Relaxed structures from a DFT study of a free-standing (001) film of 8 cation layers cut from tetragonal (P42/nmc) Hf0.5Zr0.5O2; indexed on a 3.6 × 3.6 × 5.2 Å cell, Hf and Zr in alternate planes, with 2 × (O replaced by 2 F) on each face per 26 Å² cell

They can include metastable forms, forms that only their symmetry keeps from distorting, and reference structures, such as a clean host or a free molecule. Many lattices were held, and may come from another functional. Learned potentials proposed many of the starting structures, and made any amorphous part.

A film (8 F, 8 Hf, 28 O and 8 Zr atoms), relaxed in r2SCAN+rVV10:
52
Lattice="5.0628 0 0 0 5.0632 0 0 0 34.3" pbc="T T F"
F 3.667 1.25 7.005
O 4.242 3.754 7.188
F 1.097 0.649 7.542
F 1.703 3.074 7.696
Zr 2.902 4.737 8.109
Hf 4.955 2.259 8.272
O 3.711 0.982 9.532
O 3.964 3.538 9.704
F 1.545 4.33 9.835
O 1.004 1.744 9.968
Zr 2.556 2.543 10.94
Hf 5.022 0.101 10.988
O 3.811 1.452 12.133
O 1.268 3.607 12.181
O 3.832 3.998 12.275
O 1.22 1.059 12.359
Hf 0.026 2.533 13.493
Zr 2.52 5.031 13.522
O 3.891 1.068 14.687
O 1.173 3.96 14.716
O 1.313 1.432 14.833
O 3.746 3.599 14.8
Hf 5.059 0.001 16.041
Zr 2.538 2.52 16.05
O 3.637 1.317 17.284
O 1.44 3.714 17.297
O 1.077 1.161 17.384
O 3.996 3.871 17.37
Hf 0.008 2.523 18.58
Zr 2.535 5.05 18.589
O 4.013 1.209 19.813
O 1.063 3.832 19.818
O 1.466 1.287 19.883
O 3.611 3.752 19.877
Zr 2.537 2.523 21.132
Hf 0.006 5.056 21.124
O 3.597 1.249 22.373
O 1.045 1.251 22.421
O 1.477 3.796 22.376
O 4.028 3.794 22.418
Hf 0.005 2.524 23.663
Zr 2.536 5.056 23.665
O 4.035 1.298 24.935
O 1.038 3.749 24.937
O 1.496 1.214 24.967
O 3.578 3.832 24.966
Zr 2.536 2.524 26.233
Hf 0.005 5.056 26.218
F 3.452 0.954 27.277
F 0.894 1.533 27.295
F 4.179 3.515 27.294
F 1.622 4.093 27.278

A film (8 F, 8 Hf, 28 O and 8 Zr atoms), relaxed in r2SCAN+rVV10:
52
Lattice="5.0628 0 0 0 5.0632 0 0 0 34.9" pbc="T T F"
F 1.168 3.767 7.014
O 1.768 1.272 7.298
F 3.691 3.224 7.535
F 4.318 0.557 7.685
Hf 0.352 2.26 8.17
Zr 2.444 4.831 8.295
O 1.119 3.603 9.522
F 3.957 1.783 9.714
O 1.341 1.101 9.826
O 3.508 4.263 10.063
Hf 5.03 0.101 10.999
Zr 2.44 2.691 11.039
O 3.714 1.259 12.089
O 1.158 3.96 12.099
O 1.195 1.441 12.472
O 3.662 3.765 12.555
Zr 2.461 0.101 13.569
Hf 4.979 2.604 13.602
O 1.179 3.856 14.645
O 3.706 1.391 14.655
O 1.175 1.322 15.084
O 3.709 3.93 15.114
Hf 4.98 0.092 16.168
Zr 2.441 2.628 16.157
O 3.719 1.343 17.217
O 1.166 3.904 17.226
O 1.176 1.377 17.678
O 3.708 3.868 17.688
Zr 2.447 0.091 18.732
Hf 4.972 2.625 18.752
O 3.684 1.381 19.793
O 1.198 3.869 19.816
O 1.152 1.35 20.244
O 3.736 3.901 20.261
Hf 4.992 0.091 21.299
Zr 2.433 2.609 21.337
O 3.834 1.397 22.359
O 1.082 3.876 22.429
O 1.269 1.38 22.812
O 3.639 3.887 22.805
Zr 2.448 0.054 23.901
Hf 4.917 2.637 23.861
O 3.343 1.584 24.834
O 1.426 3.716 25.069
F 0.731 1.125 25.175
O 4.007 3.95 25.376
Zr 2.772 2.639 26.603
Hf 0.275 4.726 26.727
F 1.987 0.757 27.185
F 4.38 1.389 27.366
O 1.27 3.317 27.604
F 3.835 3.916 27.886
